First-principles data

1. Na5MnOF5 (R3m): r2SCAN+U average volume per atom 12 Å^3/atom
2. RaZrO3 (Pm-3m): r²SCAN rigidity modulus 100 GPa, elastic modulus 248 GPa
3. NbAuSn2 (P31): r²SCAN density 10.40 g/cm^3, signed distance to the hull of all other phases (positive above) 15 meV/atom, atomisation energy per atom 4.23 eV atom⁻¹, Fermi-level density of states 0.19 per eV per atom
4. Ca3TiRh4Sn12 (P4_2/mcm): r²SCAN ΔH_f -0.5 eV atom⁻¹
5. CuVO3 (Im-3): r2SCAN+U calculated energy band gap 0.0 eV
6. CdSiAsP (I212121), light: 638, lifetime: 1, gap: HSE06, bands: semilocal: HSE06, with r2SCAN's spin-orbit correction calculated band gap E_g in the photovoltaic cell 1.84 eV
7. Ti5Cu8Al3 (Pm-3m): r²SCAN largest site-resolved magnetic moment 0.97 Bohr magnetons, μ_0M_s 0.14 T, abs(P(E_F)) 5 %, energy of the lowest non-ferromagnetic order relative to the ferromagnetic state 25.7 meV per magnetic atom
8. MnCrSiO4 (Pnma): r2SCAN+U magnetization M 0.1 μB/atom
9. Mg2TiO3 (P-3m1): r2SCAN+U largest site-resolved magnetic moment 1.21 Bohr magnetons, μ_0M_s 0.00 T
10. AlMoO3 (P63/mmc): r2SCAN+U, by a search for non-collinear orders net magnetisation with non-collinear spins allowed 0.00 μB per formula unit
11. B6Sb (R-3m), (10-10) surface plane: r2SCAN+rVV10 specific surface energy 2.4 J/m2
12. BaMg2Sb2 (P-3m1): r²SCAN rigidity modulus 27 GPa, elastic modulus 67 GPa
13. MnAl2VSe5 (Cm): HSE06 calculated energy band gap 1.6 eV
14. PtWCl6 (P-1): r2SCAN+rVV10 density 5.14 g/cm^3, signed distance to the hull of all other phases (positive above) 86 meV/atom, atomisation energy per atom 3.69 eV atom⁻¹
15. PTO (Pcca): r²SCAN density 6.49 g/cm^3, signed distance to the hull of all other phases (positive above) 67 meV/atom, atomisation energy per atom 5.68 eV atom⁻¹ [experiment: PbTiO3 (P4mm): density 7.9 g/cm³ (single crystal)]
16. MnFeV2O6 (P1): r2SCAN+U rigidity modulus 67 GPa, elastic modulus 177 GPa